First-principles data

| formula | system | method | remark | stable defect charge from VBM to CBM of amorphous InGa<sub>3</sub>Zn<sub>2</sub>O<sub>8</sub> [e] |
|---|---|---|---|---|
| an O vacancy near the interface of amorphous Al2O3 on amorphous InGa3Zn2O8 | 1.2 Å into the amorphous Al2O3 from interface 2, at a site bonded to 3 Al | DFT-HSE06 | one site in one model; shallow levels aren't counted; a nearby site is lower; a lower state of another sort isn't counted; a lower structure may be missing | 2 |
| near-interfacial V_O defect with one Cl atom added, a-HfO<sub>2</sub> on a-InGa<sub>3</sub>Zn<sub>2</sub>O<sub>8</sub> | 0.2 Å from interface 1 on the amorphous HfO<sub>2</sub> side | DFT-r2SCAN | one site in one model; shallow levels aren't counted | 1 |